Relaxed structures from a DFT study of interstitial H near the interface of GeO2 on Ge(001)

They can include metastable forms and reference structures, such as a clean host or a free molecule. Learned potentials proposed many of the starting structures, and made any amorphous part.

A periodic cell (Ge124H7O63, charge -1), relaxed in HSE06:
194
Lattice="11.3532 0 0 0 11.3532 0 0.4811 -0.3806 28.5721" pbc="T T T"
O 8.209 1.941 0.048
O 1.42 0.9 0.106
O 5.01 4.876 0.153
H 3.757 9.838 0.383
O 5.825 0.532 0.564
O 3.155 2.852 0.846
O 8.613 8.216 0.825
Ge 4.025 8.459 0.926
H 11.193 5.381 1.03
Ge 1.914 7.275 1.292
Ge 9.775 9.479 1.33
Ge 7.204 1.324 1.369
Ge 4.29 4.027 1.532
Ge 2.137 1.572 1.588
Ge 10.245 4.307 1.563
Ge 7.483 7.086 1.661
Ge 0.247 8.471 2.678
Ge 3.412 11.15 2.733
Ge 8.598 11.17 2.693
Ge 0.23 2.68 2.775
Ge 2.893 5.567 2.789
Ge 5.678 8.325 2.751
Ge 5.909 2.789 2.871
Ge 8.789 5.583 3.024
Ge 10.064 1.266 4.116
Ge 7.088 9.873 4.134
Ge 1.638 10.004 4.097
Ge 4.351 6.93 4.249
Ge 4.421 1.389 4.282
Ge 1.501 4.181 4.252
Ge 7.266 4.195 4.315
Ge 10.214 7.108 4.251
Ge 8.623 8.491 5.542
Ge 8.696 2.705 5.61
Ge 3.002 2.828 5.647
Ge 2.942 8.465 5.561
Ge 0.121 11.245 5.579
Ge 5.82 -0.037 5.667
Ge 0.172 5.636 5.691
Ge 5.791 5.58 5.691
Ge 1.55 1.345 6.979
Ge 10.09 4.163 7.033
Ge 7.255 7.045 7.001
Ge 4.393 9.843 7.013
Ge 10.042 9.87 7.03
Ge 7.284 1.324 7.072
Ge 4.391 4.184 7.126
Ge 1.603 7.044 7.071
Ge 2.963 -0.079 8.398
Ge 0.17 2.752 8.442
Ge 8.651 5.6 8.408
Ge 5.832 8.442 8.438
Ge 11.473 8.435 8.437
Ge 8.676 -0.078 8.504
Ge 5.838 2.738 8.468
Ge 2.998 5.632 8.518
Ge 4.378 1.318 9.843
Ge 7.25 4.2 9.845
Ge 1.566 9.856 9.83
Ge 10.117 1.349 9.89
Ge 1.567 4.167 9.891
Ge 4.44 7.039 9.904
Ge 10.059 7 9.855
Ge 7.229 9.854 9.894
Ge 8.692 2.814 11.249
Ge 5.759 -0.095 11.28
Ge 11.537 -0.102 11.277
Ge 3.003 2.74 11.298
Ge 5.833 5.575 11.297
Ge 11.477 5.587 11.278
Ge 8.65 8.414 11.294
Ge 3.001 8.476 11.271
Ge 7.19 1.414 12.564
Ge 1.576 7.026 12.632
Ge 1.616 1.276 12.715
Ge 4.407 4.171 12.732
Ge 10.092 4.182 12.744
Ge 7.225 6.993 12.723
Ge 10.116 9.829 12.679
Ge 4.367 9.864 12.775
Ge 8.61 -0.016 13.88
Ge 5.838 2.735 14.131
Ge 11.56 2.704 14.077
Ge 2.95 5.619 14.083
Ge 5.77 8.39 14.141
Ge 11.572 8.403 14.117
Ge 8.665 5.622 14.155
Ge 2.977 -0.094 14.274
Ge 7.3 9.882 15.31
Ge 10.053 1.264 15.359
Ge 1.615 4.13 15.493
Ge 7.244 4.178 15.548
Ge 4.513 1.279 15.643
Ge 4.268 7.035 15.608
Ge 10.171 6.981 15.552
Ge 1.545 9.787 15.716
Ge 9.161 8.964 16.554
Ge 10.882 10.783 16.711
Ge 8.928 2.893 16.764
Ge 6.005 -0.217 16.906
Ge 3.333 3.043 16.905
Ge 11.332 5.274 16.881
Ge 5.63 5.465 16.869
O 10.068 4.114 17.29
Ge 2.939 8.401 17.263
O 4.481 4.265 17.502
H 6.887 0.629 17.821
H 0.564 5.628 18.228
O 6.393 6.408 18.171
O 8.415 8.829 18.167
O 10.817 0.148 18.346
O 8.447 2.157 18.307
O 2.57 2.436 18.383
Ge 4.685 9.714 18.389
O 2.083 7.408 18.537
O 10.668 7.475 19.325
O 3.948 11.043 19.29
O 6.752 3.89 19.569
O 5.501 8.707 19.608
O 1.103 9.691 19.634
Ge 6.359 7.197 19.73
Ge 9.197 8.389 19.654
Ge 8.249 2.997 19.811
Ge 0.955 7.962 19.764
Ge 11.099 10.763 19.888
Ge 2.637 2.934 20.047
O 9.646 3.962 20.168
O 3.864 4.143 20.288
O 1.132 3.709 20.419
O 7.957 7.461 20.427
O 9.735 9.83 20.491
Ge 5.519 4.387 20.719
Ge 3.987 0.203 20.941
O 5.649 6.112 20.916
O 11.59 0.655 20.962
O 2.919 1.565 21.081
O 8.037 1.887 21.136
O 5.616 0.672 21.343
Ge 10.982 3.846 21.278
O 1.241 7.546 21.432
O 3.513 10.221 21.942
Ge 6.589 1.887 22.114
O 10.937 5.367 22.075
O 5.893 3.492 22.172
O 10.719 2.68 22.532
Ge 11.302 1.046 22.635
O 5.665 8.373 22.605
Ge 0.447 6.692 22.748
O 10.123 -0.057 23.219
Ge 4.429 9.474 23.219
O 10.463 7.496 23.575
O 1.338 0.959 23.681
O 7.006 1.493 23.739
O 7.701 6.408 23.698
O 3.439 2.802 23.767
O 1.737 6.239 23.83
Ge 6.113 7.152 23.8
O 4.673 6.127 24.007
O 5.085 10.798 24.144
H 3.934 3.508 24.191
O 3.248 8.603 24.157
Ge 6.627 0.051 24.638
Ge 9.245 6.699 24.578
Ge 3.179 6.91 24.578
O 7.987 10.314 24.555
Ge 2.076 2.201 24.664
Ge 9.579 -0.325 24.862
O 0.921 3.49 24.855
O 9.981 5.2 25.097
O 6.059 8.216 25.195
O 10.583 9.791 25.535
H 9.523 0.939 25.696
O 8.794 7.704 25.945
Ge 11.165 4.237 25.958
O 2.64 1.516 26.156
O 6.568 0.568 26.3
O 3.013 6.628 26.29
Ge 7.152 7.958 26.516
O 1.741 10.132 26.582
O 10.343 2.931 26.785
O 11.791 7.699 26.934
Ge 11.543 9.416 26.916
O 6.635 6.397 27.073
Ge 2.669 0.114 27.181
O 0.764 5.048 27.172
O 4.27 10.786 27.329
Ge 1.661 6.538 27.444
O 6.859 9.323 27.566
Ge 5.992 10.873 27.56
O 8.112 4.185 27.757
Ge 9.407 3.129 28.271
Ge 7.005 5.356 28.437
H 5.035 7.166 28.393
O 10.766 9.901 28.403

A periodic cell (Ge248H13O126, charge +1), relaxed in HSE06:
387
Lattice="11.3532 11.3532 0 -11.3532 11.3532 0 0.4811 -0.3806 28.5721" pbc="T T T"
H -7.002 9.296 0.05
H 4.203 9.328 0.002
O -3.04 13.177 0.02
O 5.022 16.195 0.138
O -5.524 11.876 0.55
O 5.77 11.935 0.647
O -2.698 19.823 0.698
O -2.742 8.235 0.796
O -8.274 14.171 0.831
O 3.169 14.201 0.851
H -0.079 16.695 0.97
H -0.188 5.435 1.061
Ge 1.966 7.44 1.297
Ge -4.106 12.615 1.32
Ge -3.91 18.683 1.294
Ge 2.035 18.787 1.29
Ge -1.481 20.994 1.286
Ge -1.554 9.447 1.36
Ge 7.191 12.757 1.351
Ge -9.441 12.951 1.425
Ge 1.966 13.034 1.441
Ge -1.179 4.366 1.527
Ge -7.476 9.166 1.481
Ge 3.787 9.197 1.454
Ge -7.133 15.335 1.492
Ge 4.279 15.405 1.531
Ge -3.884 7.122 1.645
Ge -1.067 15.69 1.558
Ge 0.21 19.788 2.637
Ge 0.153 2.739 2.742
Ge 2.93 5.649 2.724
Ge 0.177 8.37 2.731
Ge 5.72 8.394 2.725
Ge -2.729 11.146 2.699
Ge -8.299 11.169 2.695
Ge 3.017 11.194 2.701
Ge 8.624 11.253 2.659
Ge -5.405 14.13 2.738
Ge -2.691 17.017 2.747
Ge 0.209 14.085 2.818
Ge 2.934 17.002 2.763
Ge -5.606 8.357 2.855
Ge 5.892 14.161 2.861
Ge -2.624 5.589 3.026
Ge -9.822 9.888 4.149
Ge 7.186 9.865 4.107
Ge -6.858 12.628 4.11
Ge -1.281 12.607 4.105
Ge 10.069 12.64 4.116
Ge -1.229 18.418 4.132
Ge 1.546 4.182 4.165
Ge 4.428 6.934 4.2
Ge -4.166 9.84 4.196
Ge 1.514 9.887 4.159
Ge 4.469 12.61 4.156
Ge -4.09 15.588 4.178
Ge 1.559 15.561 4.217
Ge -4.102 4.176 4.332
Ge -1.156 7.011 4.301
Ge 4.4 18.271 4.275
Ge -8.326 14.08 5.51
Ge -2.661 14.093 5.534
Ge -2.694 19.819 5.525
Ge -2.647 2.704 5.62
Ge -8.392 8.431 5.577
Ge -2.684 8.44 5.597
Ge 2.98 8.426 5.55
Ge 5.85 11.245 5.63
Ge -11.238 11.262 5.59
Ge -5.506 11.272 5.64
Ge 0.106 11.254 5.614
Ge 3.021 14.084 5.551
Ge -5.529 16.912 5.645
Ge 0.132 16.968 5.609
Ge 0.21 5.562 5.69
Ge 5.807 16.909 5.721
Ge -1.244 4.134 7.047
Ge -4.091 7.02 7.03
Ge 1.623 7.005 7.05
Ge -6.956 9.836 7.009
Ge 4.407 9.819 7.002
Ge 10.054 9.847 7.016
Ge -9.778 12.691 6.956
Ge -4.071 12.699 7.013
Ge 1.565 12.692 6.971
Ge 7.278 12.655 7.042
Ge -6.946 15.471 7.021
Ge -1.267 15.51 6.995
Ge -4.086 18.383 6.974
Ge 1.564 18.366 7.027
Ge -1.294 9.844 7.05
Ge 4.393 15.46 7.07
Ge 0.188 2.724 8.447
Ge -2.682 5.581 8.423
Ge -5.519 8.429 8.442
Ge 0.15 8.407 8.438
Ge 5.845 8.414 8.428
Ge -8.38 11.268 8.395
Ge 2.979 11.262 8.388
Ge -5.509 14.082 8.441
Ge 0.165 14.099 8.423
Ge -2.693 16.945 8.393
Ge 0.127 19.77 8.431
Ge 3.019 5.565 8.465
Ge 8.672 11.249 8.483
Ge -2.686 11.276 8.473
Ge 5.843 14.062 8.46
Ge 2.975 16.923 8.454
Ge -4.096 4.171 9.837
Ge -9.779 9.837 9.818
Ge 1.586 9.837 9.819
Ge -6.961 12.665 9.831
Ge 4.388 12.652 9.841
Ge -4.098 15.541 9.825
Ge -1.287 18.338 9.849
Ge -1.231 1.313 9.877
Ge 1.586 4.144 9.883
Ge -6.93 6.992 9.857
Ge -1.275 6.984 9.858
Ge 4.451 6.989 9.867
Ge -4.118 9.847 9.883
Ge 7.237 9.828 9.886
Ge -1.237 12.685 9.868
Ge 1.565 15.499 9.882
Ge -2.658 2.783 11.246
Ge 3.016 8.44 11.248
Ge -2.661 14.15 11.238
Ge 0.188 -0.132 11.277
Ge 3.018 2.722 11.303
Ge 0.143 5.567 11.277
Ge 5.844 5.555 11.293
Ge -8.35 8.438 11.252
Ge -2.69 8.406 11.29
Ge 8.659 8.396 11.298
Ge 0.19 11.232 11.263
Ge 5.774 11.241 11.278
Ge -5.583 11.251 11.275
Ge 3.006 14.072 11.298
Ge 0.133 16.926 11.276
Ge 5.829 16.905 11.279
Ge 1.592 7.009 12.624
Ge 7.201 12.74 12.576
Ge -4.153 12.751 12.566
Ge 1.586 18.355 12.636
Ge 1.624 1.253 12.708
Ge -1.254 4.158 12.734
Ge 4.425 4.152 12.734
Ge -4.129 6.976 12.703
Ge 7.23 6.976 12.72
Ge -1.219 9.812 12.679
Ge 10.127 9.802 12.689
Ge 1.618 12.609 12.712
Ge -1.257 15.519 12.736
Ge 4.417 15.502 12.73
Ge -6.982 9.84 12.753
Ge 4.376 9.84 12.758
Ge -2.729 11.324 13.883
Ge 8.622 11.315 13.899
Ge 0.216 2.682 14.078
Ge -2.692 5.6 14.142
Ge 2.962 5.609 14.081
Ge -5.581 8.37 14.135
Ge 0.238 8.382 14.117
Ge 5.774 8.374 14.143
Ge 0.212 14.042 14.082
Ge -5.501 14.068 14.14
Ge 5.845 14.066 14.142
Ge 2.96 16.949 14.096
Ge 0.231 19.731 14.125
Ge -2.686 16.955 14.152
Ge -8.367 11.239 14.271
Ge 2.984 11.237 14.272
Ge -4.051 9.866 15.301
Ge 7.291 9.869 15.324
Ge -1.3 12.615 15.372
Ge 10.064 12.606 15.377
Ge 1.616 4.125 15.48
Ge -1.188 6.969 15.532
Ge 1.612 15.469 15.507
Ge -1.19 18.322 15.549
Ge -4.103 4.162 15.557
Ge 4.267 7.031 15.609
Ge -6.838 12.618 15.644
Ge -4.098 15.517 15.554
Ge 4.27 18.379 15.616
Ge 1.553 9.771 15.722
Ge 4.503 12.622 15.651
Ge 1.547 21.13 15.717
Ge -2.19 8.95 16.552
Ge 9.152 8.947 16.567
Ge -0.465 10.779 16.714
Ge 10.884 10.767 16.732
Ge -2.411 2.886 16.786
Ge -2.415 14.247 16.795
Ge 3.329 3.045 16.902
Ge -0.019 5.271 16.87
Ge 5.633 5.458 16.861
Ge -5.327 11.132 16.898
Ge 6.004 11.138 16.916
Ge 3.321 14.383 16.944
Ge -0.02 16.628 16.888
Ge 5.633 16.804 16.883
O -1.265 4.103 17.31
Ge 2.955 8.393 17.288
O -1.269 15.461 17.324
Ge 2.948 19.757 17.274
O 4.492 4.253 17.501
O 4.479 15.607 17.515
H -4.431 11.983 17.797
H 6.903 11.995 17.808
O 6.392 6.427 18.145
H 0.585 5.652 18.201
O -4.946 6.375 18.189
O -2.919 8.784 18.166
O 8.423 8.79 18.182
H 0.583 17.009 18.221
O -0.515 11.502 18.347
O -2.91 13.535 18.343
O 8.472 13.501 18.33
O 2.535 2.457 18.367
Ge -6.64 9.708 18.387
Ge 4.708 9.714 18.424
O 10.844 11.463 18.374
O 2.576 13.775 18.431
O 2.109 7.398 18.566
O 2.09 18.801 18.571
O -7.375 11.05 19.272
O -0.66 7.46 19.356
O 3.973 11.011 19.371
O -0.662 18.837 19.359
O -5.836 8.693 19.603
O 5.559 8.729 19.633
O 1.124 9.688 19.625
O 6.737 15.201 19.581
O -4.59 15.304 19.59
Ge -4.975 7.185 19.738
Ge 6.377 7.195 19.713
Ge -2.135 8.375 19.662
Ge -2.151 19.722 19.676
Ge 0.977 7.962 19.786
Ge 8.249 14.34 19.832
Ge -3.106 14.391 19.84
Ge 0.97 19.329 19.816
O 1.108 21.064 19.787
Ge -0.232 10.758 19.886
Ge 11.073 10.761 19.942
Ge 2.6 2.94 20.037
Ge 2.653 14.256 20.105
O -1.733 3.98 20.203
O -1.691 15.328 20.215
O 3.847 4.127 20.279
O 3.865 15.487 20.315
O 1.11 3.735 20.426
O 7.971 7.414 20.434
O -3.381 7.458 20.441
O -1.603 9.83 20.481
O 9.703 9.82 20.518
O 1.146 15.015 20.516
Ge 5.522 15.729 20.735
Ge -5.862 15.786 20.707
O -5.676 6.101 20.935
O 5.583 6.16 20.885
Ge -7.391 11.574 20.918
O 0.108 0.701 21.005
Ge 4.027 11.511 21.021
O 0.278 11.986 20.974
O -8.52 12.887 21.033
O 2.977 12.889 21.136
O 8.05 13.228 21.164
O -3.354 13.285 21.164
Ge -0.384 3.89 21.296
Ge -0.374 15.167 21.342
O -5.788 12.09 21.365
O 1.26 7.594 21.471
O 5.646 11.957 21.485
O 1.257 18.828 21.463
O -7.842 10.238 21.928
O -0.425 5.43 22.061
O 3.589 10.169 22.051
Ge 6.611 13.239 22.15
Ge -4.815 13.312 22.116
O 5.902 14.835 22.189
O -5.493 14.922 22.181
O -0.414 16.653 22.214
O -0.62 2.767 22.601
O -5.678 8.399 22.567
Ge 0.005 12.37 22.648
O -0.681 13.965 22.559
Ge -0.148 1.097 22.678
Ge 0.439 6.737 22.764
Ge 0.455 18.018 22.791
O 5.805 8.433 23.02
Ge -6.914 9.494 23.191
O -1.054 11.172 23.286
O 9.998 11.386 23.288
Ge 4.445 9.485 23.397
O 3.354 2.834 23.566
O -0.89 7.544 23.612
O 3.355 14.43 23.645
O -0.872 18.862 23.622
O -3.641 6.409 23.654
Ge -5.226 7.161 23.738
O 1.428 12.392 23.654
O 1.226 0.987 23.754
O -4.426 12.947 23.758
O 6.999 12.884 23.798
O -3.627 17.764 23.841
H 3.829 3.61 23.879
O 1.717 6.258 23.861
O 1.729 17.6 23.911
O 4.655 6.077 24.033
O 4.691 17.487 23.971
Ge 6.125 7.076 24.084
O -8.093 8.611 24.123
H 3.934 15.051 24.095
O -6.291 10.804 24.163
O 3.283 8.575 24.328
O 5.04 10.794 24.386
O -3.393 10.429 24.52
Ge 2.092 2.242 24.6
Ge -2.116 6.69 24.559
Ge 3.167 6.859 24.624
Ge -4.772 11.485 24.626
Ge 2.123 13.678 24.603
Ge 3.211 18.281 24.56
O 7.914 10.36 24.724
Ge 6.585 11.494 24.744
Ge -2.076 18.109 24.656
Ge -1.795 11.1 24.867
Ge 9.53 11.064 24.943
O 0.858 14.828 24.927
O 1.063 3.586 24.993
O -1.326 5.199 25.027
O -5.276 8.216 25.142
O -1.384 16.627 25.255
O 10.531 9.781 25.545
H -1.827 12.441 25.571
O 6.003 7.64 25.753
O -1.047 9.847 25.802
H 9.525 12.297 25.821
Ge -0.164 4.307 25.976
O -2.614 7.555 26.003
O -8.492 12.887 26.001
O 2.877 12.99 26.02
Ge -0.156 15.665 26.041
O -2.534 19.049 26.082
O 3.054 6.456 26.333
O -4.885 12.019 26.289
O 3.096 18.04 26.288
O -9.593 10.207 26.401
O 1.63 10.412 26.379
O 6.467 12.079 26.386
Ge -4.238 7.981 26.503
O 0.628 7.845 26.744
O -1.009 2.997 26.778
O -1.132 14.428 26.813
Ge 7.29 7.987 26.863
Ge 0.225 9.527 26.908
Ge 0.247 20.834 26.863
Ge -8.648 11.507 27.039
O 0.507 19.12 26.962
Ge 2.669 11.62 27.061
O 0.661 5.191 27.25
Ge -4.498 16.174 27.239
O 0.86 16.466 27.218
O -4.965 6.611 27.284
Ge 1.67 6.626 27.44
O -7.116 10.776 27.439
Ge 1.76 17.978 27.438
O -4.413 9.434 27.454
O 4.185 10.84 27.469
Ge -5.379 10.903 27.526
O 6.918 9.514 27.583
Ge 5.921 10.989 27.617
O -3.235 4.364 27.654
H 4.442 4.536 27.883
Ge -2.011 3.233 28.207
O 7.17 6.691 28.151
O 5.228 4.402 28.43
Ge -4.401 5.422 28.434
Ge -1.932 14.425 28.371
O -3.397 15.428 28.41
O -0.418 21.392 28.383
O -0.299 9.84 28.544
O -9.55 11.983 28.455
O 1.785 12.103 28.484
O 8.579 13.036 28.556
